Calculations on perovskite SrHfO3 with 1 Mg for Hf and 2 Ta for Hf in 8 formula units (lowest arrangement found, stress-free, space group P-1) with r2SCAN+rVV10 (remark: not checked against measurements) yield an O weight at the valence band maximum (VBM) of 0.94, a relative contribution of Ta orbitals to the CB edge of 0.52, a relative contribution of Hf orbitals to the CB edge of 0.32, a relative contribution of O orbitals to the CB edge of 0.11 and a relative contribution of Sr orbitals to the CB edge of 0.05. With r2SCAN+rVV10, we obtain for a perovskite-type SrTiO$_3$/BaTiO$_3$ superlattice with (111) interfaces (3 and 1 cation planes in turn, stress-free, space group Cm) (remark: not checked against measurements) an O weight at the valence band maximum (VBM) of 0.99, a relative contribution of Ti orbitals to the CB edge of 0.92 and a relative contribution of O orbitals to the CB edge of 0.05.